DFT results

amorphous Zn2SiO4, reaction Zn-O + NH3 → Zn-NH2 + H-O of one molecule with one Zn-O bond, at one 1.94 Å bond picked as typical, with the attacked Zn bonded to 4 O, and the leaving O to 1 Si and 2 Zn at angles of 106° and 113° to the bond, at the transition state
functional: r2SCAN+rVV10
remark: a learned potential made the glass; other bonds change too; the attacked bond doesn't fully break
net Bader charge of the zinc atom under attack: 1.34 e
QTAIM charge of the leaving O atom: -1.48 e
net Bader charge on the reacting molecule's N: -1.39 e
net Bader charge on the transferring H: 0.57 e